Simulation summary

compound	space group	case	method	remark	result
SnGaTi2	I-4m2, no. 119	-	PET-OMat-S (machine-learned potential)	-	energy of formation -0.36 eV/atom
Ni5SiAs	P4/mmm, no. 123	uniaxial strain ∥ [001]: +1%	HSE03	-	computed band gap 0.00 eV
Cd3MgSeTe3	R3m, no. 160	-	PET-OMat-S (machine-learned potential)	-	lowest optical phonon at the zone centre (negative if imaginary) 24.23 cm⁻¹
ordered Hf0.5Zr0.5O2	Pmmn, no. 59	-	PBEsol	without LO-TO splitting	top optical phonon 656 cm-1